First-principles data

compound, space group, system, functional, remark, energy of substitution [eV]
CsLiHgTe2 (cesium lithium mercury telluride), "I-4m2, no. 119", "Zn substituting for Li (Zn_Li), site fraction 1/5", LDA, doubtful: it includes the strain energy of another functional's geometry, 2.12
CeCu2In intermetallic, "Fm-3m, no. 225", "Fe substituting for Cu (Fe_Cu), site fraction 1/16", GGA-PBEsol, -, 0.95
PdAl2 intermetallic, "Pnma, no. 62", "Ge substituting for Al (Ge_Al) (10-fold site), site fraction 1/16", MS-B86bl, doubtful: it includes the strain energy of another functional's geometry, 0.78
pyrochlore Sc2Si2O7, Fd-3m, "Sn substituting for Sc, 1 in 8", rev-vdW-DF2, doubtful: it includes the strain energy of another functional's geometry, 7.73
TaNbNi2Al4, Cm, "Sn substituting for Ta, 1 in 4", r²SCAN, -, 0.98
Y4RuCu2Zn intermetallic, "R-3m, no. 166", "Cd substituting for Cu (Cd_Cu), site fraction 1/8", r²SCAN, -, -0.21
NiAs-type titanium monoselenide, -, "Te substituting for Se (Te_Se), site fraction 1/18", HSE, -, 1.35
Ga3AlN3As, "Pm, no. 6", "Hg substituting for Ga (Hg_Ga) (site 4 of 6), site fraction 1/12", GGA-PBEsol, doubtful, 1.29
MgAg2GeO4, "I-4, no. 82", "Au substituting for Mg (Au_Mg), site fraction 1/4", r2SCAN+D3(BJ)-ATM, doubtful: it includes the strain energy of another functional's geometry, 7.14
Al4Nb3C6 (aluminum niobium carbide), "R-3m, no. 166", "Mn substituting for Nb (Mn_Nb) (site 2 of 2), site fraction 1/12", GGA-PBEsol, doubtful, 2.68
Ba2La2ZnW2O12, R-3, "Nb substituting for W, 1 in 4", r2SCAN+rVV10, -, 0.64
Pd3In7 intermetallic, "Im-3m, no. 229", "Na substituting for In (Na_In) (7-fold site), site fraction 1/28", LDA, doubtful: it includes the strain energy of another functional's geometry, 0.75
cubic strontium titanate, "Pm-3m, no. 221", "As substituting for O (As_O), site fraction 1/24", GGA-PBEsol, doubtful: the cell's symmetry or starting geometry may have kept it from a lower structure, 9.23
ditantalum silicide, "I4/mcm, no. 140", "Sn substituting for Si (Sn_Si), site fraction 1/8", optB88-vdW, doubtful: it includes the strain energy of another functional's geometry, 2.90
pentamolybdenum trisilicide, "C2/c, no. 15", "Au substituting for Mo (Au_Mo) (6-fold site), site fraction 1/20", HSE, -, 2.49
In6GaP4As3, "Cm, no. 8", "Ge substituting for As (Ge_As) (next to 4 In), site fraction 1/9", HSE, -, 1.65
ilmenite CdSnO3, R-3, "F substituting for O, 1 in 24", BLYP, doubtful: it includes the strain energy of another functional's geometry, -1.17
ordered HgS0.25Se0.75, "P3m1, no. 156", "P substituting for S (P_S), site fraction 1/4", r²SCAN, -, 1.23
ordered Ga0.5Al1.5NAs, "P3m1, no. 156", "Ge substituting for As (Ge_As) (next to 4 Al), site fraction 1/8", PET-OMAD-S (machine-learned potential), -, 1.03
red lead, "Pbam, no. 55", "Na substituting for Pb (Na_Pb) (site 1 of 2), site fraction 1/12", r²SCAN, -, 2.76
Ta5Al3 intermetallic, "Cmmm, no. 65", "Si substituting for Al (Si_Al) (next to 4 Al and 8 Ta), site fraction 1/12", GAM, -, -0.95
Ga7AlAs8, Cmm2, "Si substituting for As (site 1 of 4), 1 in 16", r²SCAN, doubtful, 1.54
Ni3Si, Pm-3m, "Zn substituting for Ni, 1 in 24", PET-OMat-S (machine-learned potential), -, 0.44
Co2ZrSi2 (cobalt zirconium silicide), "I4/mmm, no. 139", "Mo substituting for Co (Mo_Co), site fraction 1/10", r²SCAN, -, 2.06